Formula; Case; Functional; Remark; Result
non-crystalline In–Ga–Zn oxide with [In]:[Ga]:[Zn] = 3:2:1; "Ga atom (bonded to 4 O; 2.36 Å from the defect) at interstitial H (charge +1; as a hydroxyl; nearest metals Ga at 2.4 Å, Ga at 2.6 Å, Ga at 2.6 Å, In at 2.6 Å and In at 2.9 Å)"; DFT-r2SCAN; "such values missed their lab check; a learned potential made the glass; the sign means little, as η is near 1"; "quadrupole interaction constant C_Q of the ⁷¹Ga nucleus 7.4 MHz; electric field gradient asymmetry parameter 0.97"
α-cristobalite SiO2(101) with 4.9 single silanols per nm²; "surface O atom (bonded to Si, and to Hf of the adsorbate; 0.4 Å below the adsorbate-free surface's top heavy atom) beside the adsorbed product of the step O-Hf(NEtMe)3* + HCOOH → O-Hf(NEtMe)2(O2CH)* + HNEtMe (earlier: Hf(NEtMe)4 binds at O-H and loses NEtMe as HNEtMe), coverage 0.61 per nm²"; HSE06 ΔSCF on r2SCAN+rVV10 geometries; "its lab check passed, but had no case like this; the product may have lower forms"; "O 1s binding energy (referenced to the vacuum level of the adsorbate-free surface, calibrated to one measured line) 536.75 eV; ΔBE(O 1s) vs. the substrate peak -1.20 eV"
polar orthorhombic (Pca21) ZrO2 with Ho on 18.8% of the cation sites and compensating vacancies on 4.69% of the O sites; stress-free, one quasi-random Zr26Ho6O61 cell; r2SCAN+rVV10; "the polar phase is strongly distorted; a more distorted form of the stress-free polar phase is lower"; "effective coordination number of Ho 6.5; mean bond length around Ho 2.278 Å; effective coordination number of Zr 6.5; mean bond length around Zr 2.143 Å; effective coordination number of O 3.4; mean bond length around O 2.161 Å"
diamond(100)-(2×1), with one H on each dimer atom, after replacing 4.0 H per nm² by Br; removal of one surface atom as CBr2(g), 1.01 nm² supercell; r2SCAN+rVV10; "not checked against measurements; an upper bound"; removal energy at the easiest site found, with any ligands taken from the surface 9.80 eV